Calculated properties

defect chalcopyrite cadmium aluminum selenide (space group No. 82)
functional: r2SCAN+rVV10
max. principal κ_L (300 K, BTE, r2SCAN): 4.92 W/m-K

Zn3InAlO6 (space group R3m)
functional: r2SCAN
max. principal κ_L (300 K, BTE, r2SCAN): 30.88 W/m-K
r2SCAN isotope effect P = (κ_pure − κ_nat)/κ_nat on the lattice thermal conductivity at 300 K: 4.7 %

ordered CdTe0.25Se0.75 (space group No. 25)
functional: r2SCAN+rVV10
max. principal κ_L (300 K, BTE, r2SCAN): 3.91 W/m-K

MnMg3Te4 (space group No. 164), temperature: 300, grain: 50
functional: r2SCAN
remark: without scattering by spins
max. principal κ_L (300 K, BTE, r2SCAN): 1.99 W/m-K
directionally averaged lattice thermal conductivity κ_l at 300 K for a monoisotopic composition (Peierls–Boltzmann equation, r2SCAN): 1.61 W/m-K
lattice thermal conductivity along the a axis at 300 K from the Boltzmann transport equation with r2SCAN: 1.40 W/m-K
b-axis κ_l at T = 300 K obtained by solving the BTE with the r²SCAN functional: 1.40 W/m-K
lattice contribution to the c-axis thermal conductivity at 300 K from Boltzmann transport theory at the r2SCAN level: 1.99 W/m-K

ordered Cd0.5Zn0.5Se0.5S0.5 (space group No. 160)
functional: r2SCAN
max. principal κ_L (300 K, BTE, r2SCAN): 5.76 W/m-K

BaBi2O6 (space group P-31m)
functional: r2SCAN
max. principal κ_L (300 K, BTE, r2SCAN): 4.94 W/m-K

Sr3La4O9 (space group Cc)
functional: r2SCAN
max. principal κ_L (300 K, BTE, r2SCAN): 2.45 W/m-K

dicalcium stannate (space group No. 55), temperature: 300, grain: 20
functional: r2SCAN
max. principal κ_L (300 K, BTE, r2SCAN): 17.01 W/m-K
directionally averaged lattice thermal conductivity κ_l at 300 K for a monoisotopic composition (Peierls–Boltzmann equation, r2SCAN): 11.64 W/m-K
four-phonon scattering fraction for heat-carrying modes at 300 K from the Boltzmann transport equation with r2SCAN: 5.3 %
κ-weighted median phonon MFP (r2SCAN, BTE, 300 K): 33.5 nm
lattice thermal conductivity along the a axis at 300 K from the Boltzmann transport equation with r2SCAN: 8.70 W/m-K
b-axis κ_l at T = 300 K obtained by solving the BTE with the r²SCAN functional: 8.64 W/m-K

Nb2Ni3Se8 (space group Pbam)
functional: r2SCAN
max. principal κ_L (300 K, BTE, r2SCAN): 18.41 W/m-K

HgBeTe2 (space group I-42d)
functional: r2SCAN+rVV10
max. principal κ_L (300 K, BTE, r2SCAN): 1.75 W/m-K

calcium sulphite (space group No. 62)
functional: r2SCAN
max. principal κ_L (300 K, BTE, r2SCAN): 3.26 W/m-K

MoAl2O6 (space group No. 136)
functional: r2SCAN
max. principal κ_L (300 K, BTE, r2SCAN): 12.04 W/m-K

ordered Mg0.2Zn0.8S (space group No. 82), temperature: 300
functional: r2SCAN
max. principal κ_L (300 K, BTE, r2SCAN): 20.32 W/m-K
directionally averaged lattice thermal conductivity κ_l at 300 K for a monoisotopic composition (Peierls–Boltzmann equation, r2SCAN): 20.84 W/m-K
four-phonon scattering fraction for heat-carrying modes at 300 K from the Boltzmann transport equation with r2SCAN: 12.0 %
κ-weighted median phonon MFP (r2SCAN, BTE, 300 K): 303.6 nm
lattice thermal conductivity along the a axis at 300 K from the Boltzmann transport equation with r2SCAN: 20.32 W/m-K
b-axis κ_l at T = 300 K obtained by solving the BTE with the r²SCAN functional: 20.32 W/m-K

SrSn2O3 (space group P21/c), temperature: 300
functional: r2SCAN+rVV10
max. principal κ_L (300 K, BTE, r2SCAN): 5.53 W/m-K
directionally averaged lattice thermal conductivity κ_l at 300 K for a monoisotopic composition (Peierls–Boltzmann equation, r2SCAN): 3.45 W/m-K
four-phonon scattering fraction for heat-carrying modes at 300 K from the Boltzmann transport equation with r2SCAN: 5.0 %
κ-weighted median phonon MFP (r2SCAN, BTE, 300 K): 28.5 nm
lattice thermal conductivity along the a axis at 300 K from the Boltzmann transport equation with r2SCAN: 1.41 W/m-K
b-axis κ_l at T = 300 K obtained by solving the BTE with the r²SCAN functional: 5.53 W/m-K

hexagonal Li2O2 (space group P63/mmc)
functional: r2SCAN
max. principal κ_L (300 K, BTE, r2SCAN): 7.28 W/m-K

zirconium orthogermanate (space group No. 88)
functional: r2SCAN
max. principal κ_L (300 K, BTE, r2SCAN): 15.15 W/m-K

AlZnPSe (space group No. 160)
functional: r2SCAN
max. principal κ_L (300 K, BTE, r2SCAN): 26.84 W/m-K
r2SCAN isotope effect P = (κ_pure − κ_nat)/κ_nat on the lattice thermal conductivity at 300 K: 5.57 %

Cu3Cs3P2 (space group No. 166)
functional: r2SCAN
max. principal κ_L (300 K, BTE, r2SCAN): 0.69 W/m-K

Mg2Ga2SeS4 (space group P-3m1)
functional: r2SCAN+rVV10
max. principal κ_L (300 K, BTE, r2SCAN): 13.13 W/m-K

Ga5CuSe8 (space group No. 111)
functional: r2SCAN
max. principal κ_L (300 K, BTE, r2SCAN): 7.32 W/m-K

zinc-blende cadmium(II) telluride
functional: r2SCAN+rVV10
max. principal κ_L (300 K, BTE, r2SCAN): 5.60 W/m-K

WBaN3 (space group No. 14)
functional: r2SCAN
max. principal κ_L (300 K, BTE, r2SCAN): 3.87 W/m-K

monocalcium dialuminate (space group No. 15)
functional: r2SCAN
max. principal κ_L (300 K, BTE, r2SCAN): 12.23 W/m-K

ordered In0.2Ga0.8Sb (space group No. 44), temperature: 300
functional: r2SCAN
max. principal κ_L (300 K, BTE, r2SCAN): 18.94 W/m-K
directionally averaged lattice thermal conductivity κ_l at 300 K for a monoisotopic composition (Peierls–Boltzmann equation, r2SCAN): 16.38 W/m-K
four-phonon scattering fraction for heat-carrying modes at 300 K from the Boltzmann transport equation with r2SCAN: 14.1 %
κ-weighted median phonon MFP (r2SCAN, BTE, 300 K): 358.5 nm
lattice thermal conductivity along the a axis at 300 K from the Boltzmann transport equation with r2SCAN: 18.94 W/m-K
b-axis κ_l at T = 300 K obtained by solving the BTE with the r²SCAN functional: 14.12 W/m-K
experimental value: In0.2Ga0.8Sb (alloy, F-43m): thermal conductivity = 0.068 W/(cm K) (polycrystal, 300 K)